| Formula | Case | Method | Remark | Si 2p binding energy shift with respect to the average in the interior of defect-free silicon [eV] |
|---|---|---|---|---|
| SiO2 on Si(110) | Si atom (bonded to 4 O at 1.58 to 1.74 Å; 2.3 Å from the defect's centre; 2.4 Å into the amorphous SiO2 from the interface) at interstitial H (charge +1; 1.3 Å into the amorphous SiO2 from the interface) in a stack | HSE06 ΔSCF | atoms' shifts narrowly missed their lab check; one small model of the interface; the frozen core made Si's shifts 12% too large in test molecules; includes this model's interface dipole | 4.86 |